Computed values

compound; space group; method; formation energy per atom [eV/atom]
orthorhombic ScGa₃N₄; Cmc2₁, no. 36; r²SCAN; -0.97